Compound; Symmetry; Case; Theory; Result
InGa2P2As; Imm2; -; PBE0+SOC; theoretical smallest direct gap 2.086 eV
magnesium orthotitanate; P-3m1; -; HSE06; theoretical smallest direct gap 6.128 eV
KNa2Au3P2; R-3m; -; PBEsol; theoretical smallest direct gap 0.416 eV
Cs5H3F2; C2/m; ε_biax = +2.4% in the (001) plane, all other strains zero; r²SCAN; theoretical smallest direct gap 3.268 eV
Al2AsSb; Pmm2; in the Ga2AsSb lattice; Hartree-Fock+SOC; theoretical smallest direct gap 6.147 eV
HZnOF; Pnma; [100]–[010] shear strain: +4.5%; HSE06; "theoretical smallest direct gap 4.770 eV; energy relative to the unstrained cell 1.946 meV/atom; shear stress 1.442 GPa"
MgZn4Se3Te2; R3m; -; TASK; theoretical smallest direct gap 2.159 eV
magnesium cyanamide; R-3m; [0001] axis strained by +3%, remaining dimensions unchanged; DD-r2SCANH; theoretical smallest direct gap 7.343 eV